(010)-oriented GeSiC surface (Cm), 9.9 Å thin film by optB88-vdW (remark: doubtful: the cells may differ in a second way, such as a distortion that only some of them made, so their differences needn't come from the stated change) => near-Fermi-level density of states (DOS, window half-width ≈ 0.2 eV) 0.166 states/eV per atom
(100)-oriented YCoRuGe2 surface (I-4m2), 8.1 Å thin film by MACE-MPA-0 (machine-learned potential) => specific surface energy 1.63 J/m^2
(110)-oriented TaW2Mo surface (P4mm), 9.0 Å thin film by HSE06 (remark: doubtful: it includes the strain energy of another functional's geometry) => specific surface energy 3.45 J/m^2
NbSn2S6, atomically thin sheet by r²SCAN-L => work function φ 6.03 eV
BaCaAsF, film with its surfaces parallel to the (101) planes, thickness: approx. 8 Å, indexing: ordered cell by HSE06 => conduction band minimum below the vacuum level 1.79 eV
Zr2Sn (P63/mmc) by HISS (remark: doubtful) => near-Fermi-level density of states (DOS, window half-width ≈ 0.2 eV) 0.212 states/eV per atom
BaZrNb2O8 (P-3m1), (11-20) surface, 8.8 Å film by PBEsol => specific surface energy 2.09 J/m^2
SnC5Si2 (I-4) by r2SCAN => ΘD (elastic) 939.5 K